SevenNet-l3i5 (machine-learned potential) predicts that Rh3Ge2Se2 (space group R-3m, no. 166) has a second-order elastic constant C44 of 27.03 GPa, a Poisson's ratio (Voigt–Reuss–Hill average) of 0.326, a polycrystalline longitudinal elastic wave velocity vl of 3.691 km/s, a transverse acoustic velocity vT in polycrystalline form of 1.874 km/s and a ΘD (elastic) of 243.2 K.
HSE06@PBE gives a sheet of W2Se3Te (-3% uniaxial strain in its plane, at right angles to a shortest lattice vector) (remark: doubtful) an ionisation energy of 5.28 eV.
PET-OMat-S (machine-learned potential) predicts that YAl4BN6 (space group P3m1, no. 156) (remark: without LO-TO splitting) has a maximum zone-center phonon frequency (no LO-TO splitting) of 1126 cm^-1.
SevenNet-l3i5 (machine-learned potential) predicts that TiHfCN (space group P4/mmm, no. 123) has a G_VRH of 164.7 GPa, a Young's modulus E in the Hill approximation of 409.8 GPa, a second-order elastic constant C11 of 449.4 GPa, a second-order elastic constant C12 of 169.8 GPa, a second-order elastic constant C13 of 140.2 GPa and a second-order elastic constant C33 of 621.0 GPa.